Simulation summary

WMo (P21/m); r2SCAN meta-GGA; per-atom electron population of the occupied W(5d) states: 4.9; mean energy of the filled tungsten 5d states measured from the Fermi level: -3.15 eV; per-atom electron population of the occupied Mo(4d) states: 5.2; mean energy of the filled molybdenum 4d states measured from the Fermi level: -3.08 eV
manganese chromium silicide Mn2CrSi (No. 225); r2SCAN meta-GGA; per-atom electron population of the occupied Mn(3d) states: 5.7; mean energy of the filled manganese 3d states measured from the Fermi level: -3.36 eV; per-atom electron population of the occupied Cr(3d) states: 5.1; mean energy of the filled chromium 3d states measured from the Fermi level: -2.71 eV; per-atom electron population of the occupied Si(3p) states: 3.5; mean energy of the filled silicon 3p states measured from the Fermi level: -4.33 eV
YNiIr2Al4 (R-3m); r2SCAN meta-GGA; per-atom electron population of the occupied Y(4d) states: 2.1; mean energy of the filled yttrium 4d states measured from the Fermi level: -2.02 eV; per-atom electron population of the occupied Ni(3d) states: 8.9; mean energy of the filled nickel 3d states measured from the Fermi level: -2.58 eV; per-atom electron population of the occupied Ir(5d) states: 8.2; mean energy of the filled iridium 5d states measured from the Fermi level: -3.42 eV
RbNbOI4 (No. 5); r²SCAN+rVV10; per-atom electron population of the occupied Rb(4p) states: 6.0; VBM-referenced center of mass of the occupied Rb 4p partial DOS: -10.17 eV; per-atom electron population of the occupied Nb(4d) states: 3.3; VBM-referenced center of mass of the occupied Nb 4d partial DOS: -3.49 eV; per-atom electron population of the occupied O(2p) states: 4.6; VBM-referenced center of mass of the occupied O 2p partial DOS: -4.20 eV
CsK2B4PO10 (P-1); r2SCAN meta-GGA; per-atom electron population of the occupied Cs(5p) states: 5.9; VBM-referenced center of mass of the occupied Cs 5p partial DOS: -6.42 eV; per-atom electron population of the occupied K(3p) states: 6.0; VBM-referenced center of mass of the occupied K 3p partial DOS: -11.32 eV; per-atom electron population of the occupied B(2p) states: 1.1; VBM-referenced center of mass of the occupied B 2p partial DOS: -5.38 eV
C17H16O2 (P-1); r²SCAN+rVV10; per-atom electron population of the occupied C(2p) states: 2.8; VBM-referenced center of mass of the occupied C 2p partial DOS: -4.39 eV; per-atom electron population of the occupied H(1s) states: 0.7; VBM-referenced center of mass of the occupied H 1s partial DOS: -5.53 eV; per-atom electron population of the occupied O(2p) states: 4.7; VBM-referenced center of mass of the occupied O 2p partial DOS: -4.20 eV
KAuP2 (C2/c); r2SCAN meta-GGA; per-atom electron population of the occupied K(3p) states: 6.0; VBM-referenced center of mass of the occupied K 3p partial DOS: -15.03 eV; per-atom electron population of the occupied Au(5d) states: 9.6; VBM-referenced center of mass of the occupied Au 5d partial DOS: -4.47 eV; per-atom electron population of the occupied P(3p) states: 3.7; VBM-referenced center of mass of the occupied P 3p partial DOS: -3.76 eV
BaMg2CoGa intermetallic (No. 123); r2SCAN meta-GGA; per-atom electron population of the occupied Ga(4p) states: 3.1; mean energy of the filled gallium 4p states measured from the Fermi level: -1.90 eV